DFT results

According to r²SCAN with HSE06 band edges, interstitial Co in zinc-blende AlP [F-43m] (with the pure elements as reservoirs) (remark: a lower state may be missing; not checked against measurements) has a ΔHf (EF = E_VBM + Eg/2) of 1.28 eV and a thermodynamically stable charge state at EF = E_VBM + Eg/2 of 1 e.
At the HSE06-D3//r²SCAN+rVV10 level, SiMe3(NMe2) adsorbed on bare MgO(100) (undissociated, 0.71 molecules/nm²) (remark: not checked against measurements) shows a binding energy to the surface (negative if bound) of -1.14 eV.